crystal; system; method; remark; work function of the uncoated surface [eV]
clean aluminum (111) surface; ordered monolayer of the thiol C6H5F9S (R-SH → RS* + ½ H2, R = 1H,1H,2H,2H-perfluorohexyl), molecular coverage 3.63 nm⁻², 1 per periodic cell; rev-vdW-DF2; not checked against measurements; 4.25
clean tantalum (110) surface; ordered monolayer of the carboxylic acid C12H24O3 (R-COOH → RCOO* + ½ H2, R = 11-hydroxyundecyl), molecular coverage 3.72 nm⁻², 2 per periodic cell; rev-vdW-DF2; not checked against measurements; 5.06
clean rhenium (0001) surface; ordered monolayer of the phosphonic acid C8H19O3P (R-PO(OH)2 → RPO3H* + ½ H2, R = octyl), molecular coverage 5.08 nm⁻², 1 per periodic cell; optB88-vdW on rev-vdW-DF2 geometries; "not checked against measurements; noisy by about 0.05 eV"; 5.25
uncoated RuO2(110) substrate; ordered monolayer of the amine C12H27N (R-NH2 → RNH2*, R = dodecyl), molecular coverage 3.4 nm⁻², 2 per periodic cell; r2SCAN+rVV10 on rev-vdW-DF2 geometries; "not checked against measurements; r2SCAN+rVV10's magnetism here may be an artefact"; 5.61
clean platinum (111) surface; ordered monolayer of the phosphonic acid C11H25O3P (R-PO(OH)2 → RPO3H* + ½ H2, R = undecyl), molecular coverage 5 nm⁻², 1 per periodic cell; optB88-vdW on rev-vdW-DF2 geometries; "not checked against measurements; noisy by about 0.05 eV"; 5.99
clean iridium (111) surface; ordered monolayer of the phosphonic acid C8H19O3P (R-PO(OH)2 → RPO3* + H2, R = octyl), molecular coverage 5.24 nm⁻², 1 per periodic cell; optB88-vdW on rev-vdW-DF2 geometries; "not checked against measurements; noisy by about 0.05 eV"; 5.77
clean nickel (111) surface; ordered monolayer of the sulfonic acid C12H26O3S (R-SO3H → RSO3* + ½ H2, R = dodecyl), molecular coverage 4.81 nm⁻², 1 per periodic cell; optB88-vdW on rev-vdW-DF2 geometries; "not checked against measurements; noisy by about 0.05 eV"; 5.39
clean niobium (110) surface; ordered monolayer of the thiol C10H5F17S (R-SH → RS* + ½ H2, R = 1H,1H,2H,2H-perfluorodecyl), molecular coverage 3.26 nm⁻², 1 per periodic cell; optB88-vdW on rev-vdW-DF2 geometries; "not checked against measurements; noisy by about 0.05 eV"; 4.70
uncoated NiAl(110) substrate; ordered monolayer of the amine C12H27N (R-NH2 → RNH2*, R = dodecyl), molecular coverage 3.46 nm⁻², 2 per periodic cell; optB88-vdW on rev-vdW-DF2 geometries; "not checked against measurements; noisy by about 0.05 eV"; 4.90
bare β-Mo2N-type tetragonal W2N(001); ordered monolayer of the carboxylic acid C19H38O2 (R-COOH → RCOO* + ½ H2, R = octadecyl), molecular coverage 5.46 nm⁻², 1 per periodic cell; BEEF-vdW on rev-vdW-DF2 geometries; not checked against measurements; 4.18
clean silver (111) surface; ordered monolayer of the carboxylic acid C3H6O2 (R-COOH → RCOO* + ½ H2, R = ethyl), molecular coverage 4.63 nm⁻², 1 per periodic cell; optB88-vdW on rev-vdW-DF2 geometries; "not checked against measurements; noisy by about 0.05 eV"; 4.77
uncoated ZrN(100) substrate; ordered monolayer of the thiol C18H38S (R-SH → RS* + ½ H2, R = octadecyl), molecular coverage 4.77 nm⁻², 1 per periodic cell; optB88-vdW on rev-vdW-DF2 geometries; "not checked against measurements; noisy by about 0.05 eV"; 2.71
bare β-Mo2N(001); ordered monolayer of the amine C4H11N (R-NH2 → RNH2*, R = butyl), 5.54 molecules per nm², 1 per cell; BEEF-vdW on rev-vdW-DF2 geometries; "not checked against measurements; r2SCAN+rVV10's magnetism here may be an artefact"; 4.06
unpassivated θ-TaN(0001), Ta-terminated; ordered monolayer of the thiol C12H26S (R-SH → RS* + ½ H2, R = dodecyl), molecular coverage 4.48 nm⁻², 1 per periodic cell; optB88-vdW on rev-vdW-DF2 geometries; "not checked against measurements; noisy by about 0.05 eV"; 5.27
bare W(110); ordered monolayer of the carboxylic acid C13H23F3O2 (R-COOH → RCOO* + ½ H2, R = 12,12,12-trifluorododecyl), 4.04 molecules per nm², 2 per cell; r2SCAN+rVV10 on rev-vdW-DF2 geometries; not checked against measurements; 5.02
bare Co(0001); ordered monolayer of the carboxylic acid C12H22O2 (R-COOH → RCOO* + ½ H2, R = undec-10-enyl), 3.81 molecules per nm², 1 per cell; optB88-vdW on rev-vdW-DF2 geometries; "not checked against measurements; noisy by about 0.05 eV"; 5.23